Simulation summary

Within ωB97M-V//ωB97X-D3(BJ), gaseous CHClBr2 (name: dibromochloromethane) is found to have a Br 4p share of the extra electron's orbital in the fragmented anion of 92 %, a C 2p share of the extra electron's orbital in the fragmented anion of 5 % and a root-mean-square radius of the extra electron's orbital in the fragmented anion of 1.8 Å.
Within ωB97M-V//ωB97X-D3(BJ), gaseous NHBr (name: bromohydridonitrogen) is found to have a Br 4p share of the extra electron's orbital in the fragmented anion of 94 %, a N 2p share of the extra electron's orbital in the fragmented anion of 5 % and a root-mean-square radius of the extra electron's orbital in the fragmented anion of 1.5 Å.